DFT (PBE) predicts that Mn$_{3}$CuAu$_{2}$Sn$_{2}$ (space group Amm2) has a total magnetic moment per atom of 1.28 Bohr magnetons per atom.
DFT (PBEsol) gives Co2PtPd (space group Pmmm) (+1.5% biaxial strain in the (001) plane, other dimensions held) a total magnetic moment per atom of 1.11 Bohr magnetons per atom.
DFT (PBEsol) gives ScCuFe$_{2}$S$_{4}$ (space group P4/mmm) (keeping the ScCuMn$_{2}$S$_{4}$ lattice) a total magnetic moment per atom of 0.56 Bohr magnetons per atom.
r2SCAN meta-GGA predicts that KLaRu$_{2}$O$_{6}$ (space group P4/mmm) has a total magnetic moment per atom of 0.40 Bohr magnetons per atom.